orthorhombic La₅PAs₄ (100) in Immm, no. 71, film 4.3 angstroms in thickness
functional: GGA-PBEsol
mean nearest-neighbour distance: 2.811 Å
film thickness (nucleus to nucleus): 1.960 Å
shortest interatomic contact: 2.744 Å

monoclinic La₆PAs₅ (010) in C2/m, no. 12, film 6.5 angstroms in thickness
functional: r²SCAN
mean nearest-neighbour distance: 3.016 Å
film thickness (nucleus to nucleus): 4.313 Å
shortest interatomic contact: 2.954 Å

cubic Mn₂RuSn (110) in F-43m, no. 216, film 4.3 angstroms in thickness
functional: GGA-PBEsol
mean nearest-neighbour distance: 2.582 Å
film thickness (nucleus to nucleus): 3.087 Å
shortest interatomic contact: 2.514 Å

HfTaSi, (001) slab, thickness ≈ 7 Å, indices referred to the ordered cell, Nb substituted for the outermost Hf
functional: GGA-PBEsol
mean nearest-neighbour distance: 2.692 Å
geometric thickness (center to center of the outermost atoms): 4.466 Å
distance from a substituted site to the nearest host atom in the film: 2.695 Å

Mg3Au2In in P4/mmm, (101) surface, 6.3 Å film
functional: r²SCAN
mean nearest-neighbour distance: 2.762 Å
film thickness (nucleus to nucleus): 5.220 Å
shortest interatomic contact: 2.685 Å

tetragonal NbAlC (110) in P4/nmm, no. 129, film 4.4 angstroms in thickness
functional: r²SCAN
mean nearest-neighbour distance: 2.056 Å
film thickness (nucleus to nucleus): 2.431 Å
shortest interatomic contact: 2.015 Å

monoclinic Sc₂InN₃ (010) in C2/c, no. 15, film 14.4 angstroms in thickness
functional: r²SCAN
mean nearest-neighbour distance: 2.192 Å
film thickness (nucleus to nucleus): 12.75 Å
shortest interatomic contact: 2.114 Å

hexagonal YAlCO (11-20) in P6₃mc, no. 186, film 3.4 angstroms in thickness
functional: HSE
mean nearest-neighbour distance: 1.878 Å
film thickness (nucleus to nucleus): 1.629 Å
shortest interatomic contact: 1.731 Å